Calculated properties

Task: estimate the r2SCAN result for In–Sn–Zn–O glass (26.4 at.% In, 6.8 at.% Sn, 6.8 at.% Zn and 60 at.% O) (remark: a learned potential made the glass).
Answer: εs 16.225

Q: What does r2SCAN give for amorphous In55Ga17Zn17Si11 oxide (remark: a learned potential made the glass)?
A: The εs is 13.619.

Q: What does r2SCAN give for SbTeSe glass (atomic ratio Sb:Te:Se = 5:23:72) (remark: a learned potential made the glass)?
A: The εs is 19.185.

Task: estimate the r2SCAN result for Al–Ti–Si–O glass (21.8 at.% Al, 11.5 at.% Ti, 3.7 at.% Si and 63 at.% O) (remark: a learned potential made the glass).
Answer: εs 11.665

Q: What does r2SCAN give for Al–B–Ge–O glass (25.3 at.% Al, 11.9 at.% B, 2.4 at.% Ge and 60.5 at.% O) (remark: a learned potential made the glass)?
A: The εs is 6.626.

Q: What does r2SCAN give for Al–Si–P–Li–O glass (17.4 at.% Al, 10.7 at.% Si, 5.5 at.% P, 3.3 at.% Li and 63 at.% O) (remark: a learned potential made the glass)?
A: The εs is 6.267.

Q: What does r2SCAN give for amorphous Ta33Ti28Te39 oxide (remark: a learned potential made the glass)?
A: The εs is 22.509.

Task: estimate the r2SCAN result for amorphous B51Al21Si16Ca12 oxide (remark: a learned potential made the glass).
Answer: εs 5.392